First-principles data

| compound | system | method | result |
|---|---|---|---|
| [ZrCl5(H2O)]- (solvent: water) | octahedral, S = 0 | B3LYP-D4/C-PCM with 12 explicit outer waters | average zirconium–chlorine bond length 2.486 Å; ⟨r(Zr–OH2)⟩ 2.157 Å; number of H-bonds donated by the solute to the outer waters 2; number of H-bonds accepted by the solute from the outer waters 6 |
| neutral complex [ZrCl(OH)3(H2O)2] in water | octahedral, S = 0 | B3LYP-D4/C-PCM with 12 explicit outer waters | average zirconium–chlorine bond length 2.603 Å; mean Zr–OH bond distance 2.010 Å; ⟨r(Zr–OH2)⟩ 2.298 Å; number of H-bonds donated by the solute to the outer waters 6; number of H-bonds accepted by the solute from the outer waters 5 |